First-principles data

* tetragonal (P42/nmc) HfO2 with Al on 12.5% of the cation sites and W on 6.25% of the cation sites, stress-free, one quasi-random Hf26Al4W2O64 cell: r2SCAN (remark: not checked against measurements; the tetragonal cell is distorted, and is tetragonal only on average) minimum pseudocubic lattice parameter 5.016 Å, intermediate pseudocubic lattice parameter 5.039 Å, longest cell edge in the pseudocubic setting 5.223 Å
* acetylacetone (enol) adsorbed on Si(100)-(2×1), with one Br on each dimer atom, intact molecule, surface coverage 0.85 nm^-2: RPBE-D3//r2SCAN+rVV10 (remark: not checked against measurements) adsorption energy E_ads (negative = exothermic) -0.42 eV
* β-Ga2O3(001) slab in vacuum (5 cation layers, bulk space group C2/m), indices defined for lattice constants 12.2, 3.0, 5.8 Å, nothing adsorbed: PBEsol on r2SCAN+rVV10 geometries (remark: not checked against measurements) magnitude of the vacuum-level step across the film 1.18 eV
* beta-carborundum, B-B pair (B_Si–B_Si), 3C polytype, charge 0, Cs symmetry, local vibrational mode: the 4th highest of 4, mostly of atoms other than the defect's B and B, in a phonon gap: r2SCAN (remark: its lab check passed, but had no case like this) vibrational isotope shift Δν in the harmonic approximation with both B atoms of the complex changed from ¹¹B to ¹⁰B 2.3 cm^-1
* SiO2(101) surface (α-cristobalite) bearing 4.9 OH/nm² as single silanols, reaction O-H* + Mn(iPr-amd)2 → O-Mn(iPr-amd)* + HiPr-amd (first ligand exchange; iPr-amd = N,N'-diisopropylacetamidinato), 1.63 nm² surface cell: r2SCAN+rVV10 TS distance between the H and N atoms that become bonded 1.34 Å, TS distance between the Mn and O atoms that become bonded 2.42 Å, TS bond length of the O–H bond that is cleaved 1.15 Å, transition-state interatomic distance of the Mn–N bond broken in the reaction, smaller of two values 2.11 Å, transition-state interatomic distance of the Mn–N bond broken in the reaction, larger of two values 2.37 Å, lower limit of the transition-state imaginary frequency 465 cm^-1
* one gallium atom incorporated on the cobalt sublattice of CoSi2 at 3.8 Å below the Co/Si-terminated (110) face: r2SCAN+rVV10 on rescaled rev-vdW-DF2 geometries (remark: the same calculation in rev-vdW-DF2 missed its lab check on pure metals) energy to replace one cobalt atom with gallium, referred to gaseous GaH3 less 3/2 H2 and to ferromagnetic solid cobalt 0.67 eV
* P on Si's site with added H near the interface of SiO2 on the polar faces of 4H-SiC, 0.8 Å into the 4H-SiC from interface 1, the Si face, (0001), of 4H-SiC against SiO2: HSE06 (remark: one site in one model; this method missed its lab check) isotropic hyperfine constant a_iso for C-13 on the atom carrying the most spin, charge state +1 84.3 MHz
* hexagonal gallium mononitride, Hg atom occupying a Ga lattice site, charge +1, spin 1, about Cs symmetry, nucleus: Ga with 4 N at 1.93 to 1.95 Å, 1.95 Å from the atom with the most spin, mean of 3 alike: HSE06 ⁶⁹Ga nuclear quadrupole coupling eQV_zz/h 14.4 MHz, asymmetry parameter η 0.04, Voronoi atomic spin population ρ -0.005 electrons, l = 0 projected spin population in the atom's PAW sphere -0.005 electrons, net p-electron spin within the atom's projector augmented-wave sphere -0.007 electrons, d-orbital spin population in the atom's PAW sphere 0.007 electrons
* amorphous oxide of Ga and Zn in the atomic ratio 2:1, O atom (bonded to 2 Ga and 2 Zn at 1.89 to 2.49 Å), pristine structure from quench run 7: r2SCAN with semicore states (remark: such values missed their lab check; a learned potential made the glass) ¹⁷O QCC (C_Q) 3.66 MHz
* near-interface V_Si in the HfO2/SiO2/Si(110) gate stack, 4.4 Å into the Si from interface 1 (upper Si(110) face against SiO2), 4 Si-bonded site, EF at VBM(Si), Si reservoir: r2SCAN (remark: one site in one model; a nearby site is lower; a lower state of another sort isn't counted; not checked against measurements) formation energy for a defect charge of +1 3.76 eV, formation energy for a defect charge of 0 3.68 eV, formation energy for a defect charge of -2 4.81 eV
* 2H-MoSe2 (P63/mmc) with S on 1% of the Se sites (3.2×10²⁰ cm⁻³), bulk layered crystal, periodic array of neutral dopants, at the undoped r2SCAN+rVV10 lattice, no spin-orbit coupling: LAK on r2SCAN+rVV10 geometries (remark: the same calculation in HSE06 missed its lab check) calculated energy gap change due to doping, between the band edges of host character 0.000 eV
* gas-phase protolysis of the zirconium complex Zr(N(CH3)2)4 by CH3OH to give Zr(N(CH3)2)3(CH3O) + HN(CH3)2: transition-state theory with Eckart tunneling on ωB97M-V//ωB97X-D3(BJ) (remark: this method missed its lab check on rates; overstated, as the saddle lies below the reactants) log10 of the high-pressure-limit rate constant (cm³ molecule⁻¹ s⁻¹) at 100 °C -10.1, log10 of the high-pressure-limit rate constant (cm³ molecule⁻¹ s⁻¹) at 200 °C -11.0, log10 of the high-pressure-limit rate constant (cm³ molecule⁻¹ s⁻¹) at 300 °C -11.6, log10 of the high-pressure-limit rate constant (cm³ molecule⁻¹ s⁻¹) at 400 °C -12.0
* Ru(0001) with 1 ML of H in fcc sites, Al atom (in a molecule with no bond to the surface; bonded to O and 2 C) of intact adsorbed AlMe2(OiPr), surface coverage 0.99 nm⁻²: r2SCAN on r2SCAN+rVV10 geometries (remark: at best metastable, as a reacted form is lower; a charge-transfer final state, so the main line may lie higher) Bader charge of Al with the core hole (hole charge included) 2.29 e, screening electrons gained by the adsorbate with the core hole (Bader count, which overstates charge transfer) 0.46
* Si dangling-bond site backed by three N and substituted with Sb, near the interface of Si3N4 on the polar orientations of Al0.25Ga0.75N, amorphous Si3N4 on Al0.25Ga0.75N(000-1) (N face), interface no. 2, 5.1 Å from the interface into the Si3N4: TASK (remark: one site in one model; one charge is only metastable; the glass itself may hold the carrier; its depth differs with its charge; the same calculation in HSE06 missed its lab check) +1/0 trap level above the Al0.25Ga0.75N valence band edge 0.47 eV
* amorphous oxide of In and Ga in the atomic ratio 2:1, O atom (neighbours Ga at 1.93 Å (which has 6 O), Ga at 2.02 Å (5 O), In at 2.22 Å (6 O), In at 2.23 Å (6 O); 3.0 Å from the defect) at an O vacancy (charge +2; the missing O was bonded to 2 In and 1 Ga; nearest metals Ga at 2.0 Å, In at 2.2 Å, In at 2.6 Å, In at 3.0 Å and Ga at 3.4 Å): r2SCAN ΔSCF (remark: not checked against measurements; a learned potential made the glass; without the cell's charged background, about 0.2 eV higher per unit of positive charge) O 1s core-level binding energy shift relative to the O average in the defect-free film -0.05 eV
* fluorinated (-111) facet of m-HfO2 (θ_F = 18.3 nm⁻²), surface Hf atom (bonded to 3 O, 4 F and H; 2.2 Å below the adsorbate-free surface's top heavy atom) beside intact adsorbed trisilylamine, surface coverage 0.76 nm⁻²: r2SCAN on r2SCAN+rVV10 geometries (remark: the surface is metastable, as it has a lower form; a bond of the surface opens) ground-state partial charge on Hf from Bader analysis 2.68 e
* B penetration into RuAl(110) (Al/Ru termination), B coverage 1.3 atoms/nm², from the most stable surface site to the most stable subsurface site up to 2.15 Å deep: BEEF-vdW on rescaled rev-vdW-DF2 geometries (remark: not checked against measurements) overall electronic energy barrier (w/o ZPVE) 0.81 eV
* cubic yttrium sesquioxide, Ge-O pair (Ge_Y–O_i), charge 0, spin 1/2, on the Y site with 6 O at a mean 2.28 Å, about C1 symmetry, nucleus: Y with 7 O at 2.18 to 2.61 Å, 2.18 Å from the atom with the most spin: HSE06 (remark: this charge is never the stable one; the isotropic part lacks core polarization) ⁸⁹Y Fermi contact coupling a_iso 2.89 MHz, anisotropic ⁸⁹Y hyperfine parameter b (A∥ = a + 2b) -0.46 MHz
* ligand-exchange pathway from MoH2(O)Cl2 + SiH4 to MoH3(O)Cl + SiH3Cl in the gas phase: r2SCAN-D4//ωB97X-D3(BJ) (remark: not checked against measurements) ΔHr(T = 298 K) 11.3 kJ mol⁻¹
* hydroxylated α-Al2O3(1-102) surface with 4.1 terminal and 4.1 bridging OH groups per nm², C atom (in C5H7O2; bonded to O and 2 C; one of 2 alike) of reacted acetylacetone (enol) (split into C5H7O2 (on Al) and H (on O)), surface coverage 0.82 nm⁻²: PBEsol ΔSCF on r2SCAN+rVV10 geometries (remark: not checked against measurements; other products may be lower) core-electron binding-energy shift of C 1s relative to C bonded to O and 2 C in Hacac vapour, C–O 1.25 Å, C–C 1.43 to 1.50 Å -0.68 eV
* amorphous In-Ga-Zn-O (In:Ga:Zn = 5:1:3), O atom (of a hydroxyl; neighbours Zn at 2.10 Å (which has 5 O), In at 2.16 Å (6 O), In at 2.23 Å (5 O); H at 0.977 Å; 0.98 Å from the defect) at interstitial H (charge +1; as a hydroxyl; nearest metals Zn at 2.4 Å, Zn at 2.5 Å, Zn at 2.5 Å, In at 2.6 Å and In at 2.7 Å): r2SCAN with a full core hole (remark: such values missed their lab check; a learned potential made the glass; the structure isn't a minimum in HSE06; includes a lasting rearrangement of the glass) shift in the O K-edge absorption threshold with respect to the same atom without the defect 1.81 eV, O K-edge absorption centroid shift relative to the same atom without the defect 0.86 eV
* HfS2 (P-3m1) with Br replacing 2.08% of the S atoms, i.e. 6.2×10²⁰ Br atoms per cm³, bulk layered compound, periodic impurities in the neutral charge state, lattice vectors from r2SCAN+rVV10 before doping, SOC off: LAK on r2SCAN+rVV10 geometries (remark: not checked against measurements) scattering potential of the dopant for conduction electrons (product of cell volume and r.m.s. matrix element, wave vector change 1.00 Å⁻¹, 0.00 eV from the band edge) 30 eV Å³
* monoclinic zirconium(IV) oxide, Ge-La pair (Ge_Zr–La_Zr), q = -1: r2SCAN Bader atomic charge at a single O site (distance to defect centre: 4.3 Å) -1.36 e, Bader atomic charge at a single Zr site (distance to defect centre: 4.6 Å) 2.65 e
* amorphous In-Ga-Zn oxide (In:Ga:Zn = 2:3:1), metal with the most spin at an O vacancy holding one H (charge 0; with one electron trapped on metals): HSE06 on r2SCAN geometries (remark: not checked against measurements; a learned potential made the glass; this method's Ga and In couplings were 30 to 70% too small in two measured radicals; the isotropic part lacks core polarization; such forms are almost never the stable ones; some sites may ionize in a larger cell; some sites have a separate and much higher structure than the next lower charge's) average Fermi contact coupling A_iso of ⁶⁹Ga over the 13 sites where that is Ga 2133 MHz, lowest ⁶⁹Ga Fermi-contact hyperfine coupling across 13 sites where that is Ga 860 MHz, A_iso(⁶⁹Ga), maximum over 13 sites where that is Ga 3479 MHz, spread (1σ) of the ⁶⁹Ga Fermi contact coupling constant over 13 sites where that is Ga 965 MHz